LiZn2AlSe4 (I-4)
functional: GGA-PBEsol
hole mass (harmonic mean over directions): 0.415 m_e
shear modulus (Hill average): 22.90 GPa
Young's modulus (Hill average): 59.98 GPa
elastic constant C11: 71.60 GPa
elastic constant C12: 43.52 GPa

Ga7As6Sb (R3m), +2% biaxial strain in the (0001) plane
functional: BEEF-vdW
calculated band gap: 0.0 eV

Zr2Cu3Ga (Fmmm), on the lattice of Zr2Zn3Ga
functional: GGA-PBEsol
calculated band gap: 0.0 eV

NiIn2O4 (Fd-3m), spins ferromagnetic
functional: BLYP
remark: doubtful: it includes the strain energy of another functional's geometry
formation energy: -1.2 eV per atom

Cd2PbSe2Te (P3m1)
functional: HSE06 hybrid DFT
remark: doubtful: it includes the strain energy of another functional's geometry
formation energy: -0.6 eV per atom

Zr2Co3NiSi4 (C222)
functional: r2SCAN meta-GGA
magnetic moment: 0.1 μB per atom

ordered Hf0.5Ti2.5Sn2 (P4/m)
functional: HSE06 hybrid DFT
remark: doubtful: it includes the strain energy of another functional's geometry
formation energy: -0.3 eV per atom

ordered SnS1.5Te0.5 (P3m1)
functional: rVV10
formation energy: -0.3 eV per atom